Simulation summary

[DFT-PBEsol] ZnMg₃Si₂O₈ (Cm, No. 8): heat of formation = -2.51 eV per atom
[SevenNet-0+D3(BJ) (machine-learned potential)] cadmium mercury beryllium telluride (Cd₃HgBe₂Te₆) (P3m1, No. 156): elastic constant C44 = 7.79 GPa, Poisson's ratio from the Hill-averaged bulk and shear moduli = 0.395, polycrystalline longitudinal elastic wave velocity vl = 3.150 km/s, transverse wave speed cT in a polycrystalline solid = 1.313 km/s, Debye temperature from elastic wave velocities = 142.6 K
[N12] Ca-Ir-Zn compound CaIrZn (Imma, No. 74): DOS near EF (about ±0.2 eV) = 0.741 states/eV per atom
[r2SCAN+D3(BJ)] InAl3AsSb3 (Cm): lowest zone-center optical phonon frequency (negative if imaginary) = 41.03 cm-1